Computed values

## trigonal BaOsGeO6 (P312)
rSCAN results
remark: doubtful: it includes the strain energy of another functional's geometry
E_f: -1.87 eV per atom

## tetragonal ordered Ga0.6Al0.4P0.4Sb0.6 (I-4m2)
SevenNet-l3i5 (machine-learned potential) results
E_f: -0.25 eV per atom

## monoclinic CsCdGaP2 (C2/m)
PBEsol results
E_f: -0.28 eV per atom

## W3S4Se2 (P3m1)
RPA@r²SCAN results
E_f: -0.84 eV per atom

## tetragonal CaRhAs (P4_2/mmc)
LDA results
remark: doubtful: it includes the strain energy of another functional's geometry
E_f: -0.22 eV per atom

## rhombohedral ordered Zr1.5Ti1.5Ir (R32)
HSE06 results
E_f: -0.51 eV per atom

## rhombohedral CrNiF6 (R-3)
HSE06 results
remark: doubtful: it includes the strain energy of another functional's geometry
E_f: -2.55 eV per atom

## Ba2HfSe4 (I4/mmm)
SCAN+rVV10 results
remark: doubtful: it includes the strain energy of another functional's geometry
E_f: -1.99 eV per atom

## orthorhombic Co6HfZrTiSi6 (Fmm2)
HSE06 results
E_f: -0.58 eV per atom

## tetragonal Sn4HgSeTe4 (I4mm)
r²SCAN+rVV10 results
E_f: -0.27 eV per atom

## SrLa2Cu3Ag3 (P-62m)
PET-OMat-S (machine-learned potential) results
E_f: -0.21 eV per atom

## trigonal Ba2GeTe3 (P-3m1)
mBEEF results
E_f: -1.26 eV per atom